optB88-vdW gives WMo3Te8 in Imm2 (-3.6% biaxial strain in the (001) plane) a mean electron effective mass of 0.47 electron masses.
GLLB-SC gives SnBr$_4$ in P2$_1$/c (at a pressure of 2 GPa) a mean electron effective mass of 0.61 electron masses.